Computed values

SCAN predicts that bismuth antimonide [#160] has a computed band gap Eg of 0.00 eV.

PBEsol gives MoW2Si6 [#21] (under biaxial strain of +1.2% in the (100) plane) a computed band gap Eg of 0.00 eV.

GW (G0W0 from PBE) gives NbTaNa2O6 [#146] a computed band gap Eg of 4.15 eV.

AM05 predicts that TiZrGeSi3 [#5] (under biaxial strain of +2% in the (001) plane) has a computed band gap Eg of 0.00 eV.

PBE0 predicts that Au2Cs2Br5I [#42] has a computed band gap Eg of 1.69 eV.

r²SCAN predicts that WTa [#65] (under biaxial strain of -1.2% in the (100) plane) has a computed band gap Eg of 0.00 eV.

PBE predicts that a 2D sheet of germanium monoselenide (biaxial strain ε∥ = -3%) has a computed band gap Eg of 0.66 eV.

PW91 predicts that Hf2SiC3 [Cm] has a computed band gap Eg of 0.00 eV.